Simulation summary

formula & symmetry & method & result \\
\hline
Sc2Ir & Fd-3m & r2SCAN & rigidity modulus 28.4 GPa; elastic modulus (E) 79.2 GPa; Poisson coefficient 0.39; mass density 8.11 g/cc; B 123 GPa; A^U 1.9 \\
BaSiF & R-3m, No. 166 & r2SCAN & energy above the convex hull 78 meV/atom; cohesive energy of the solid 4.77 eV per atom; mass density 4.43 g/cc \\